DFT results

Si_2Ge≡Si• center near the nitrided SiO2/Si0.75Ge0.25(110) interface (Si0.75Ge0.25 strained to match Si), 0.6 Å into the Si0.75Ge0.25 from interface 1, total charge 0, reaction: Si• + H2 → Si-H + H; HISS (remark: one path at one site in one model; the released atom ends up bonded, not free; an end point may not be fully relaxed; the path dips below its end; the same calculation in HSE06 missed its lab check); EFS − E(DB⁰) − E(H2, gas) 0.64 eV
N dangling bond with three Al back bonds close to the interface of Al2O3 on (0001) Al0.25Ga0.75N, 1.1 Å into the Al0.25Ga0.75N from interface 2, the N face, (000-1), of Al0.25Ga0.75N against Al2O3, total charge 0, reaction: N• + H2 → N-H + H; RPBE (remark: one path at one site in one model; the H2 is bound to the site; the released atom ends up bonded, not free; not checked against measurements); EFS − E(DB⁰) − E(H2, gas) 0.26 eV; reaction energy from isolated reactants to isolated products 0.01 eV
Ge dangling bond back-bonded to three Ge atoms near the HfO2/Ge(001) interface, 0.7 Å into the Ge from interface 2, the lower (001) face of Ge against HfO2, total charge 0, reaction: Ge• + H2 → Ge-H + H; r2SCAN+rVV10 (remark: one path at one site in one model; the released atom ends up bonded, not free; an end point may not be fully relaxed; the path dips below its end; not checked against measurements); EFS − E(DB⁰) − E(H2, gas) 0.66 eV
near-interface N dangling bond back-bonded to three Ga for SiO2 on polar GaN faces, 1.0 Å into the GaN from interface 2, the N face, (000-1), of GaN against SiO2, total charge 0, reaction: N• + H2 → N-H + H; RPBE (remark: one path at one site in one model; the products have a lower arrangement; not checked against measurements); EFS − E(DB⁰) − E(H2, gas) 0.63 eV
Si dangling bond (backed by three Si) near the interface of HfO2/SiO2 on Si(001) (model 2), 0.6 Å into the Si from interface 1, the upper (001) face of Si against SiO2, total charge 0, reaction: Si• + H2 → Si-H + H; r2SCAN+rVV10 (remark: one path at one site in one model; the end is hardly a minimum; the products have a lower arrangement; the same calculation in HSE06 missed its lab check); EFS − E(DB⁰) − E(H2, gas) 1.01 eV